vdW-DF2 predicts that tetragonal MgLu$_3$Y$_2$ (#123) has a single-crystal elastic constant C33 of 50.31 GPa, a single-crystal elastic constant C44 of 31.65 GPa, a Poisson's ratio (Voigt–Reuss–Hill average) of 0.280, a longitudinal sound speed in the polycrystalline material of 3.223 km/s, an aggregate shear-wave velocity V$_S$ of 1.780 km/s and a Debye temperature from elastic wave velocities of 190.0 K.
PBEsol gives tetragonal BaZn$_2$PtAu (#107) a single-crystal elastic constant C33 of 104.9 GPa, a single-crystal elastic constant C44 of 26.59 GPa, a direction-averaged Drude plasma frequency of 5.160 eV, a free-carrier plasma energy in the ab plane of 5.250 eV, an ω$_p$ ∥ c of 4.974 eV and an orientation-averaged ρλ product of 13.86 10⁻¹⁶ Ω m².
PBEsol predicts that tetragonal V$_2$MoPd (#129) has a single-crystal elastic constant C33 of 293.0 GPa, a single-crystal elastic constant C44 of 31.23 GPa, a Poisson's ratio (Voigt–Reuss–Hill average) of 0.389, a longitudinal sound speed in the polycrystalline material of 5.636 km/s, an aggregate shear-wave velocity V$_S$ of 2.402 km/s and a Debye temperature from elastic wave velocities of 335.7 K.
HSE06 predicts that tetragonal BaAuGa$_3$ (#107) has a single-crystal elastic constant C33 of 85.42 GPa, a single-crystal elastic constant C44 of 37.10 GPa, a Poisson's ratio (Voigt–Reuss–Hill average) of 0.290, a longitudinal sound speed in the polycrystalline material of 3.505 km/s, an aggregate shear-wave velocity V$_S$ of 1.906 km/s and a Debye temperature from elastic wave velocities of 223.2 K.
PBEsol gives tetragonal LaCoIrGe$_2$ (#119) a single-crystal elastic constant C33 of 184.0 GPa, a single-crystal elastic constant C44 of 90.09 GPa, a direction-averaged Drude plasma frequency of 3.815 eV, a free-carrier plasma energy in the ab plane of 2.874 eV, an ω$_p$ ∥ c of 5.210 eV and an orientation-averaged ρλ product of 16.88 10⁻¹⁶ Ω m².
PBEsol predicts that trigonal CsIrO$_2$ (#164) has a single-crystal elastic constant C33 of 235.9 GPa, a single-crystal elastic constant C44 of 16.56 GPa and a Poisson's ratio (Voigt–Reuss–Hill average) of 0.313.
rVV10 predicts that rhombohedral Ga$_2$Se$_2$Te (#166) has a single-crystal elastic constant C33 of 39.47 GPa, a single-crystal elastic constant C44 of 4.37 GPa and a Poisson's ratio (Voigt–Reuss–Hill average) of 0.363.
PBEsol predicts that LaInAl2N4 (I-4) has a single-crystal elastic constant C33 of 113.2 GPa, a single-crystal elastic constant C44 of 83.39 GPa, a Poisson's ratio (Voigt–Reuss–Hill average) of 0.355, a longitudinal sound speed in the polycrystalline material of 5.619 km/s, an aggregate shear-wave velocity V$_S$ of 2.663 km/s and a Debye temperature from elastic wave velocities of 373.0 K.